DFT results

NbLiCsF6 (No. 149); r²SCAN shifted to the HSE06 gap; computed absorption threshold measured from the band-gap energy: 5.49 eV; direct absorption edge (α = 10 μm⁻¹): 8.35 eV; direct contribution to the absorption coefficient at 589 nm: 0.00 per μm; ideal solar cell efficiency for a 0.5 μm thick absorber with direct absorption only: 0.7 %
Ga2CuTe3I (No. 8); r²SCAN+rVV10 shifted to the HSE06 gap; computed absorption threshold measured from the band-gap energy: 0.37 eV; direct absorption edge (α = 10 μm⁻¹): 2.53 eV; direct contribution to the absorption coefficient at 589 nm: 5.9 per μm; ideal solar cell efficiency for a 0.5 μm thick absorber with direct absorption only: 23.2 %
wurtzite gallium monoarsenide (No. 186); r²SCAN shifted to the HSE06 gap; computed absorption threshold measured from the band-gap energy: 0.12 eV; direct absorption edge (α = 10 μm⁻¹): 2.78 eV; direct contribution to the absorption coefficient at 589 nm: 4.1 per μm; ideal solar cell efficiency for a 0.5 μm thick absorber with direct absorption only: 29.3 %
dicesium trisulfide (No. 36); r²SCAN+rVV10 shifted to the HSE06 gap; computed absorption threshold measured from the band-gap energy: 0.20 eV; direct absorption edge (α = 10 μm⁻¹): 3.88 eV; direct contribution to the absorption coefficient at 589 nm: 0.00 per μm; ideal solar cell efficiency for a 0.5 μm thick absorber with direct absorption only: 9.8 %